Calculated properties

Ir (Fm-3m), randomly placed Pd atoms on Ir sites, 2.9 per 100 lattice sites, atoms at rest, averaged over directions
functional: r²SCAN + Kubo-Greenwood on PBEsol geometries
remark: spin-orbit coupling, which is left out, would probably raise it
residual resistivity: 4.1 μΩ cm
residual resistivity per defect concentration: 1.4 μΩ cm per % of sites

NiSi₂ (nickel silicide) (#225), fluorine atoms randomly occupying silicon lattice sites, concentration 4% on the silicon sublattice, 2.9 per 100 sites overall, frozen ions, orientationally averaged
functional: PBEsol + Kubo-Greenwood
remark: many defects may have changed form on relaxing; not fully relaxed
residual resistivity: 72.4 μΩ cm
residual resistivity per defect concentration: 25 μΩ cm per % of sites

Al (#225), antimony atoms randomly occupying aluminum lattice sites, c = 2.9/100 per lattice site, no phonons, direction-averaged
functional: LDA + Kubo-Greenwood on PBEsol geometries
residual resistivity: 2.6 μΩ cm
residual resistivity per defect concentration: 0.90 μΩ cm per % of sites

Ta (#229), indium atoms randomly occupying tantalum lattice sites, c = 3.0/100 per lattice site, no phonons, direction-averaged
functional: r²SCAN + Kubo-Greenwood on PBEsol geometries
residual resistivity: 19.8 μΩ cm
residual resistivity per defect concentration: 6.6 μΩ cm per % of sites

Al3Sc (Pm-3m), randomly placed Nb atoms on Sc sites, 5.8 per 100 lattice sites, or 23% of the Sc sites, atoms at rest, averaged over directions
functional: PBEsol + Kubo-Greenwood
residual resistivity: 28.6 μΩ cm
residual resistivity per defect concentration: 5.0 μΩ cm per % of sites

Ni₃Al intermetallic (#221), Ni lattice sites left vacant at random, 12.0 defects per 100 total sites or 16% of Ni sites, initial moments parallel, no phonons, isotropic average, spin-up and spin-down conductivities summed
functional: r²SCAN + Kubo-Greenwood on PBEsol geometries
remark: over 15% unsure, as the sampled cells differ; spin mixing could raise it; spin-orbit coupling, which is left out, would probably raise it; any ferromagnetism of this host is weak, and may not be real; a cell changed shape, which a film might not allow; this functional tends to overestimate metals' moments
residual resistivity: 66.3 μΩ cm
residual resistivity per defect concentration: 5.5 μΩ cm per % of sites